First-principles data

1. Fe3CoPtNi7 [Pmm2]: HSE06 density of states N(E) averaged over approximately E_F ± 0.4 eV 0.185 states/eV per atom, spin polarization P close to the Fermi level 0.29 %, largest atomic spin magnetic moment 3.530 μB
2. TiAlLaO5 [C2/c]: DD-r2SCANH calculated direct band gap 6.160 eV, median energy of optical excitations 11.11 eV
3. AlLiSe2 [I-42d], -0.8% uniaxial strain parallel to [100]: r2SCAN electron effective mass m* 0.40 m_e
4. InB4N2As3 [R3m], in the unit cell of InB4N2P3: r2SCAN+rVV10 density of states N(E) averaged over approximately E_F ± 0.2 eV 0.124 states/eV per atom
5. Bi3PdRh4La2 [P-4m2]: MACE-MPA-0 (machine-learned potential) minimum optical phonon frequency ω_min at the Γ point (imaginary modes negative) 32.10 1/cm
6. VSn2SSe5 [P3m1]: TM net spin moment 0.11 μ_B/atom
7. Cd3HgZn6S10 [Pm]: LAK calculated E_gap 1.91 eV
8. C14H18Ag2Cl4N2 [C2/m], ε_biax = -1.5% in the (001) plane: HSE06+D3 calculated E_gap 1.47 eV
9. ZnBa [Pnma]: r2SCAN (remark: doubtful: it includes the strain energy of another functional's geometry) ΔH_f -0.17 eV/atom
10. In5As3S3 [Pmm2]: TASK electron effective mass m* 0.15 m_e
11. Ba2Si3O8 [P21], ε_biax = +0.75% in the (001) plane: r2SCAN first-shell O bond distance (max.) 1.671 Å, lattice strain perpendicular to the (001) planes -0.547 %
12. 15R-ZnS, (0001) in-plane biaxial strain of +4.5%, no out-of-plane cell relaxation: LDA harmonic average of the effective mass of holes over crystal directions 0.375 m_e, strain-induced change in total energy 43.37 meV per atom, average of the two in-plane principal stresses (tension taken as positive) 7.341 GPa [experimental value: unstrained ZnS (phase not stated): hole mass 0.59 m_e]
13. Al5IrHf2 [C2/m]: PET-OMat-S (machine-learned potential) G_Hill 46.31 GPa, modulus of elasticity (Hill average) 123.1 GPa, Voigt-Reuss-Hill Poisson ratio ν_VRH 0.329, longitudinal sound velocity v_l (polycrystalline) 4.693 km/s, polycrystalline transverse sound velocity 2.371 km/s, θ_D from the mean sound velocity 306.4 K
14. C4H6N2Te2Ge [Pmmn]: LDA (remark: doubtful) harmonic average of the effective mass of holes over crystal directions 1.627 m_e
15. AuAg [P21/m]: HSE06 incompressibility 113 GPa
16. Co4P6N12S [I-43m]: PET-OMat-S (machine-learned potential) (remark: not the ground state) incompressibility 131 GPa
17. Pd5Bi [Cmme]: mBEEF density of states N(E) averaged over approximately E_F ± 0.4 eV 0.730 states/eV per atom
18. CoZrLiSi [P42/mmc]: r2SCAN mass density 5.712 g cm⁻³, mean nearest-neighbour (NN) spacing 2.596 Å
19. ordered Cd0.8Hg0.2Se0.4Te0.6 [R3m], at 2 GPa: HSE06 cell volume per atom 31.4 Å^3/atom
20. CoNiSi2 [P21]: PET-OMat-S (machine-learned potential) cell volume per atom 11.1 Å^3/atom
21. Co2NbMg [Fm-3m]: r2SCAN density of states N(E) averaged over approximately E_F ± 0.2 eV 0.404 states/eV per atom, mean Fermi velocity ⟨v_F⟩ 3.867 10⁵ m/s, spin polarization P close to the Fermi level 79.15 %, G_Hill 87.12 GPa, modulus of elasticity (Hill average) 220.9 GPa, elastic tensor component C11 255.2 GPa
22. Mn4Pd5 [I4/mmm]: HSE03 (remark: not the ground state) density of states N(E) averaged over approximately E_F ± 0.2 eV 0.286 states/eV per atom, spin polarization P close to the Fermi level -15.73 %, largest atomic spin magnetic moment 4.365 μB
23. Ru2CoSb [Fm-3m]: r2SCAN-L cell volume per atom 14.6 Å^3/atom
24. orthorhombic SnPd: LDA density of states N(E) averaged over approximately E_F ± 0.4 eV 0.261 states/eV per atom